HISS predicts that interstitial H near the interface of amorphous Al2O3 on monolayer WSe2 (0.4 Å into the monolayer WSe2 from interface 2, bonded to 1 O at charge +1, bonded to 2 Al at charge -1) (remark: one site in one model; its depth differs with its charge; the same calculation in HSE06 missed its lab check) has an E(+1/-1) − Ev, 1L-WSe2 of 1.44 eV.